Computed values

We ran B3LYP-D4/C-PCM on the third transition state in the aqueous cleavage of the Zn-O bond of Zn(OH)(H2O)2-OIn(OH)2(H2O) (a cluster model of an oxide of In, Ga, Zn or Sn, such as IGZO or ITO) by H2O2 (keeping its O-O bond) (3 further explicit waters, etchant at 1 mol/L, a path on which the metal first binds the new group; at this point: Zn-O breaks) and found that its Zn–O distance to the leaving group is 2.627 angstrom and its magnitude of the imaginary vibrational frequency is 85 cm^-1.